r²SCAN+rVV10 predicts that the reaction [C8H17S]* + Ru(tmm)(CO)3 → [C8H17S]Ru(tmm)(CO)2* + CO (Ru(tmm)(CO)3 = tricarbonyl(trimethylenemethane)ruthenium) at a full inhibitor layer of 1-octanethiol (bound by OctSH → C8H17S* + ½ H2; 6.1 per nm²) on bare Cu(111) surface (1.48 nm² surface unit cell) (remark: not checked against measurements; from a constrained structure, not a true saddle) has an apparent barrier (transition state vs. separated reactants) of 9.09 eV and an energy barrier with respect to the adsorbed state of 9.40 eV.
HSE06-D3(BJ)//r²SCAN+rVV10 gives the reaction N-H* + Hf(NMe2)4 → N-Hf(NMe2)3* + HNMe2 (Hf(NMe2)4 = tetrakis(dimethylamido)hafnium) at a full inhibitor layer of methanesulfonic acid (bound by MeSO3H + NH2* → CH3SO3* + NH3; 3.4 per nm²), less one molecule per cell, on amorphous Si3N4 with 4.3 NH2 and 4.3 NH per nm² (1.16 nm² cell) (remark: not checked against measurements; its edge-sharing tetrahedra may be unusually reactive; one patch of a glass that a learned potential made; the slab has a lower form) an apparent barrier (transition state vs. separated reactants) of 0.30 eV, an energy barrier with respect to the adsorbed state of 1.35 eV, an inhibitor-induced shift in transition-state energy (inhibited minus uninhibited surface, each at its best site) of 1.23 eV, an energy of the adsorbed products relative to the separated reactants of -0.06 eV and a ΔE<sub>r</sub> for non-interacting reactants going to non-interacting products of -0.38 eV.
optB88-vdW//r²SCAN+rVV10 gives the reaction O-[C3H9Si]* + CoCp2 → O-Co(C5H5)* + [C3H9Si]C5H5 (CoCp2 = bis(cyclopentadienyl)cobalt) at a full inhibitor layer of (dimethylamino)trimethylsilane (bound by SiMe3(NMe2) + H* → SiC3H9* + C2H7N; 2.8 per nm²), less one molecule per cell, on non-crystalline SiO<sub>2</sub> with 4.1 surface OH groups per square nanometer (1.45 nm² surface unit cell) (remark: not checked against measurements; a structure isn't fully relaxed; from a constrained structure, not a true saddle; one patch of a glass that a learned potential made; the slab has a lower form) an apparent barrier (transition state vs. separated reactants) of 2.25 eV and an energy barrier with respect to the adsorbed state of 3.19 eV.
ωB97M-V//r²SCAN+rVV10 gives the reaction SiH3(nBu) → SiH2(nBu)* + H* (SiH3(nBu) = butylsilane) on non-crystalline Al<sub>2</sub>O<sub>3</sub> with 7.2 surface OH groups per square nanometer (1.11 nm² surface unit cell) (remark: r2SCAN+rVV10 missed its lab check on barriers; one patch of a glass that a learned potential made; the slab has a lower form) an apparent barrier (transition state vs. separated reactants) of 0.08 eV.
optB88-vdW//r²SCAN+rVV10 gives the reaction [C6H17N2Si]* + Ti(NMe2)4 → NMe2* + [C6H17N2Si]Ti(NMe2)3* (Ti(NMe2)4 = tetrakis(dimethylamido)titanium) at a full inhibitor layer of bis(dimethylamino)dimethylsilane (bound by SiMe2(NMe2)2 → SiC6H17N2* + ½ H2; 1.9 per nm²) on bare Ru(0001) (1.57 nm² cell) (remark: not checked against measurements; from a constrained structure, not a true saddle) an apparent barrier (transition state vs. separated reactants) of 2.37 eV and an energy barrier with respect to the adsorbed state of 3.21 eV.
rev-vdW-DF2//r²SCAN+rVV10 gives the reaction Mo(NtBu)2(NMe2)2 → Mo(NtBu)2(NMe2)* + NMe2* (Mo(NtBu)2(NMe2)2 = bis(tert-butylimido)bis(dimethylamido)molybdenum) at a full inhibitor layer of butanethiol (bound by BuSH → C4H9* + S* + ½ H2; 2.7 per nm²) on bare W(110) (1.48 nm² cell) (remark: not checked against measurements; an unconfirmed saddle; the inhibitors move aside, over an unknown barrier) an apparent barrier (transition state vs. separated reactants) of 1.03 eV, an energy barrier with respect to the adsorbed state of 1.77 eV and an inhibitor-induced shift in transition-state energy (inhibited minus uninhibited surface, each at its best site) of 5.78 eV.
r²SCAN on r²SCAN+rVV10 geometries predicts that the reaction B-O + NH3 → B-NH2 + H-O of one molecule with one B-O bond in borophosphosilicate glass with three B and two P to 14 Si (modelled as Si28B6P4O75) (at one 1.36 Å bond picked for a low product, with the attacked B bonded to 3 O, and the leaving O to 1 B and 1 Si at an angle of 149° to the bond) (remark: barely checked against measurements; the glass is a bond-switching model; probably about 0.2 eV too low, to judge by coupled cluster on molecules) has a transition-state energy relative to the gas-phase molecule and pristine glass of 0.86 eV and a reaction barrier measured from the molecule's most stable state beside the bond of 1.55 eV.
r²SCAN+rVV10 gives the reaction [C6H6N]* + Hf(NMe2)4 → NMe2* + [C6H6N]Hf(NMe2)3 (Hf(NMe2)4 = tetrakis(dimethylamido)hafnium) at a full inhibitor layer of aniline (bound by aniline → C6H6N* + H*; 4.5 per nm²) on bare C54 TiSi<sub>2</sub>(001) surface (1.57 nm² surface unit cell) (remark: not checked against measurements; a surface atom is drawn up, over an unknown barrier; an inhibitor lifts off the surface, over an unknown barrier; from a constrained structure, not a true saddle; the slab has a lower form) an apparent barrier (transition state vs. separated reactants) of 3.72 eV and an energy barrier with respect to the adsorbed state of 4.37 eV.
optB88-vdW//r²SCAN+rVV10 gives the reaction [C5H7O2]* + MoCl5 → Cl* + [C5H7O2]MoCl4* at a full inhibitor layer of acetylacetone (enol) (bound by Hacac + OH* → C5H7O2* + H2O; 3.3 per nm²), less one molecule per cell, on amorphous HfO2 with 6.7 OH per nm² (1.19 nm² cell) (remark: not checked against measurements; its electronic state is in doubt; one patch of a glass that a learned potential made) an apparent barrier (transition state vs. separated reactants) of 0.03 eV and an energy barrier with respect to the adsorbed state of 1.00 eV.
r²SCAN+rVV10 gives the reaction O-H* + Mo(NMe2)4 → O-Mo(NMe2)3* + HNMe2 (Mo(NMe2)4 = tetrakis(dimethylamido)molybdenum) on model of the native oxide film on cobalt, wurtzite CoO(0001) with bridging OH at a surface density of 5.7 nm⁻² (1.40 nm² surface unit cell) (remark: this method missed its lab check on barriers; a spin crossing wasn't calculated) an apparent barrier (transition state vs. separated reactants) of -1.68 eV.
optB88-vdW//r²SCAN+rVV10 gives the reaction MoOCl4 → MoOCl3* + Cl* at a full inhibitor layer of butylphosphonic acid (bound by BuPO3H2 → PC4H10O3* + ½ H2; 5.9 per nm²), less one molecule per cell, on bare Mo(110) surface (1.54 nm² surface unit cell) (remark: not checked against measurements; the inhibitors move aside, over an unknown barrier; the reference layer relaxed to a lower form; the top may be a constrained point on the way into the layer) an apparent barrier (transition state vs. separated reactants) of -0.65 eV.